First-principles data

bare W(110) surface, reaction EtI → C2H4* + I* + H* (in which further bonds part too; EtI = iodoethane), slab cell with a surface area of 1.13 nm² by r2SCAN+rVV10 (remark: a structure isn't fully relaxed) -> d_TS(C–I) of the bond cleaved in the reaction 2.69 Å, lower bound on the imaginary frequency along the reaction coordinate at the transition state 125 cm-1